Computed values

* Os4 Ta1 Ti5 in R-3m, double counting: fixed, bands: r2scan, kelvin: 600: r2SCAN+DMFT at 600 K with a fixed double counting magnetic ions' share of the states at the poorer edge of the gap by DMFT, taken as 0 if there is no gap or a wide band sets it 0.00 %
* NiAs-type NiBi in P63/mmc: PBEsol+DMFT at 600 K with a fixed double counting magnetic ions' share of the states at the poorer edge of the gap by DMFT, taken as 0 if there is no gap or a wide band sets it 0.00 %